With DFT-PBEsol, we obtain for Se-site Br (Br_Se) in ScSe (P-6m2, no. 187) (1 in 18) a substitution energy of 0.75 eV.
With PET-OMat-S (machine-learned potential), we obtain for Pd-site Cu (Cu_Pd) (site 2 of 3) in Pd12Sr (Immm, no. 71) (1 in 24) a substitution energy of -0.02 eV.
With DFT (r2SCAN), we obtain for S-site Cl (Cl_S) (next to 1 Hg and 3 Zn) in Zn3HgCd2S6 (P3m1, no. 156) (1 in 18) (remark: doubtful) a substitution energy of 1.02 eV.
Calculations on Ge-site Bi (Bi_Ge) in Ti5Ge3 (P-31m, no. 162) (1 in 18) with PET-OMAD-S (machine-learned potential) yield a substitution energy of 1.83 eV.
Calculations on Ti-site Sb (Sb_Ti) in TiS2 (I41/amd, no. 141) (1 in 8) with hybrid DFT (HSE06) yield a substitution energy of 4.03 eV.
Calculations on Ni-site Si (Si_Ni) in δ-Ni2Al3 (1 in 18) with DFT (LDA) (remark: doubtful: it includes the strain energy of another functional's geometry) yield a substitution energy of 1.66 eV.
With DFT (r2SCAN), we obtain for Sc-site Hf (Hf_Sc) in In4Pd2Sc3 (P3, no. 143) (1 in 9) a substitution energy of 0.92 eV.
Calculations on Ag-site Pb (Pb_Ag) in SnAg2BeTe4 (I-42m, no. 121) (1 in 8) with DFT (r2SCAN) yield a substitution energy of 0.46 eV.
Calculations on Ti-site Mg (Mg_Ti) in antiferrodistortive TiSrO3 (1 in 8) with DFT (r2SCAN) (remark: doubtful) yield a substitution energy of 6.53 eV.
Calculations on Hg-site Au (Au_Hg) (site 1 of 2) in Hg2Cd3MgS6 (Cm, no. 8) (1 in 6) with r2SCAN+rVV10 (remark: doubtful: it includes the strain energy of another functional's geometry) yield a substitution energy of 1.51 eV.
Calculations on Cl substituting for Te (site 1 of 6) in TiMo3Se2Te6 (P3m1) (1 in 18) with PET-OMat-S (machine-learned potential) (remark: doubtful: it includes the strain energy of another functional's geometry) yield a substitution energy of -0.24 eV.
Calculations on Sb-site Sn (Sn_Sb) (next to 1 Ga and 3 In) in AlGa4In2Sb7 (Imm2, no. 44) (1 in 14) with r2SCAN+SOC (remark: doubtful: it includes the strain energy of another functional's geometry) yield a substitution energy of 0.78 eV.